Computed values

According to r2SCAN+rVV10, a surface O atom (bonded to Zr, and to Zr of the adsorbate; 0.6 Å above the adsorbate-free surface's top heavy atom) beside the adsorbed product of the step (O)2Zr(NEtMe)2* + H2O → (O)2Zr(NEtMe)(OH)* + HNEtMe (earlier: Zr(NEtMe)4 binds at O-H and loses NEtMe as HNEtMe, then the grafted group loses NEtMe as HNEtMe to another O-H) on hydroxylated monoclinic ZrO2(-111) surface (4.5 bridging OH/nm²) (at a coverage of 0.75/nm²) (remark: the product may have lower forms) has a d(O–Zr) of 2.05 Å and an O–Zr bond length to the adsorbate of 1.90 Å.